formula & system & functional & remark & result \\
\hline
amorphous Ga-Zn oxide (Ga:Zn = 1:1) & Zn atom (bonded to 4 O; 2.28 Å from the defect) at interstitial H (charge -1; as H on metal; nearest metals Zn at 1.7 Å, Zn at 1.8 Å, Zn at 2.3 Å, Zn at 2.4 Å and Zn at 2.7 Å) & r2SCAN meta-GGA & such values missed their lab check; a learned potential made the glass; usually not the lowest form at this charge; includes a lasting rearrangement of the glass & C_Q(⁶⁷Zn) 11.8 MHz; EFG asymmetry parameter η 0.68 \\
amorphous InZnO_x (In/Zn = 1/5) & Zn atom (bonded to 4 O; 3.86 Å from the defect) at an O vacancy with one H 4.0 Å away (charge -1; as H on metal; the missing O was bonded to 4 Zn; the metals nearest to the vacant site are In at 1.9 Å, Zn at 2.0 Å, Zn at 2.0 Å, Zn at 2.0 Å and In at 3.2 Å) & LAK on r2SCAN geometries & such values missed their lab check; a learned potential made the glass; it may ionize in a larger cell; metals trap two of the electrons, and in HSE06 such forms are almost never as stable as charge +1 & C_Q(⁶⁷Zn) -8.2 MHz \\
amorphous GaZnO_x (Ga/Zn = 1/2) & Zn atom (bonded to 4 O; 3.03 Å from the defect) at interstitial H (charge -1; as a hydroxyl; nearest metals Ga at 2.3 Å, Zn at 2.4 Å, Zn at 2.6 Å, Zn at 2.7 Å and Zn at 3.0 Å) & LAK on r2SCAN geometries & such values missed their lab check; a learned potential made the glass; metals trap two of the electrons, and in HSE06 such forms are almost never as stable as charge +1; includes a lasting rearrangement of the glass & C_Q(⁶⁷Zn) -16.1 MHz \\
amorphous InZnO_x (In/Zn = 1/2) & Zn atom (bonded to 5 O; 3.60 Å from the defect) at interstitial H (charge +1; as a hydroxyl; nearest metals Zn at 2.5 Å, Zn at 2.5 Å, Zn at 2.7 Å, Zn at 2.7 Å and In at 2.8 Å) & r2SCAN meta-GGA & such values missed their lab check; a learned potential made the glass & C_Q(⁶⁷Zn) -13.2 MHz; EFG asymmetry parameter η 0.61 \\
a-InGaZnO (In:Ga:Zn = 2:1:3) & Zn atom (bonded to 4 O; 3.63 Å from the defect) at interstitial H (charge -1; as H on metal; nearest metals Zn at 1.7 Å, Zn at 1.7 Å, Zn at 2.5 Å, Zn at 2.7 Å and In at 3.0 Å) & LAK on r2SCAN geometries & such values missed their lab check; a learned potential made the glass; usually not the lowest form at this charge; includes a lasting rearrangement of the glass & C_Q(⁶⁷Zn) -12.7 MHz \\
amorphous InZnO_x (In/Zn = 1/3) & Zn atom (bonded to 5 O; to 4 O without the defect; 3.35 Å from the defect) at interstitial H (charge -1; as H on metal; nearest metals Zn at 1.6 Å, Zn at 1.9 Å, In at 2.2 Å, Zn at 3.0 Å and Zn at 3.1 Å) & LAK on r2SCAN geometries & such values missed their lab check; a learned potential made the glass; usually not the lowest form at this charge; the sign means little, as η is near 1 & C_Q(⁶⁷Zn) -10.7 MHz \\
amorphous GaZnO_x (Ga/Zn = 1/5) & Zn atom (bonded to 4 O; 3.63 Å from the defect) at an O vacancy holding one H (charge +1; as H on metal; the missing O was bonded to 1 Ga and 3 Zn; nearest metals Ga at 1.7 Å, Zn at 2.0 Å, Zn at 2.3 Å, Zn at 2.4 Å and Zn at 3.4 Å) & r2SCAN meta-GGA & such values missed their lab check; a learned potential made the glass & C_Q(⁶⁷Zn) 21.6 MHz; EFG asymmetry parameter η 0.28 \\
a-InGaZnO$_4$ model prepared by cooling at 3 K/ps & Zn atom (neighbours O at 1.89, 2.00 and 2.07 Å; H at 1.56 Å; nearest metal Zn at 2.71 Å; 1.56 Å from the defect) at an O vacancy holding one H (charge -1; as H on metal; the missing O was bonded to 2 In and 1 Zn; nearest metals In at 1.8 Å, In at 1.9 Å, Zn at 2.2 Å, Ga at 3.3 Å and Zn at 3.5 Å) & HSE06 on r2SCAN geometries & such values missed their lab check; a learned potential made the glass; it may ionize in a larger cell; metals trap two of the electrons, and in HSE06 such forms are almost never as stable as charge +1; the sign means little, as η is near 1 & C_Q(⁶⁷Zn) -20.6 MHz; EFG asymmetry parameter η 0.90 \\